First-principles data

SnPb3S2Se2, sheet by HSE06 hybrid DFT (remark: doubtful: it includes the strain energy of another functional's geometry) => mixing energy relative to isostructural Sn2SSe and Pb2SSe sheets 1.785 meV/atom
Sn3PbS2Se2, 2D sheet by DFT (PBEsol) => mixing energy relative to isostructural Sn2SSe and Pb2SSe sheets 6.546 meV/atom